First-principles data

With HSE06, we obtain for a Mg_Si center in 3C-SiC [F-43m, #216] (lowest-energy configuration for each charge state) (remark: not checked against measurements) a lowest principal value of the elastic dipole (positive if it expands the crystal) (charge 0) of 8.7 eV, a middle principal value of the elastic dipole (positive if it expands the crystal) (charge 0) of 9.2 eV and a highest principal value of the elastic dipole (positive if it expands the crystal) (charge 0) of 14.9 eV.
Calculations on a Li_i-C_O pair in monoclinic HfO2 [P21/c, #14] (lowest-energy configuration for each charge state) with HSE06 (remark: not checked against measurements) yield a lowest principal value of the elastic dipole (positive if it expands the crystal) (charge +1, Fermi level at the valence band top) of 1.8 eV, a middle principal value of the elastic dipole (positive if it expands the crystal) (charge +1, Fermi level at the valence band top) of 13.1 eV and a highest principal value of the elastic dipole (positive if it expands the crystal) (charge +1, Fermi level at the valence band top) of 22.1 eV.